Calculated properties

CoTe (2L)
functional: r2SCAN+rVV10
normal traction–separation stiffness: 42.9 GPa/nm
tangential stiffness: 29.1 GPa/nm
interlayer gap between outermost atomic planes: 3.099 Å

MnI2 (2L)
functional: r2SCAN+rVV10
remark: this method failed a lab check: normal stiffness
normal traction–separation stiffness: 35.1 GPa/nm

bilayer Ta3SeI7
functional: r2SCAN+rVV10
remark: this method failed a lab check: normal stiffness
normal traction–separation stiffness: 51.0 GPa/nm

bilayer PtSe2
functional: r2SCAN+rVV10
normal traction–separation stiffness: 40.0 GPa/nm
tangential stiffness: 36.0 GPa/nm
interlayer gap between outermost atomic planes: 2.796 Å

TaOsSe4 (2L)
functional: r2SCAN+rVV10
normal traction–separation stiffness: 58.0 GPa/nm
tangential stiffness: 19.6 GPa/nm
interlayer gap between outermost atomic planes: 2.699 Å

RhTeCl (2L)
functional: r2SCAN+rVV10
remark: this method failed a lab check: normal stiffness
normal traction–separation stiffness: 45.6 GPa/nm

Mg3Si2O5(OH)4 (2L)
functional: r2SCAN+rVV10
remark: this method failed a lab check: normal stiffness
normal traction–separation stiffness: 75.4 GPa/nm

Nb3SiTe6 (2L)
functional: r2SCAN+rVV10
normal traction–separation stiffness: 62.5 GPa/nm
tangential stiffness: 17.7 GPa/nm
interlayer gap between outermost atomic planes: 3.277 Å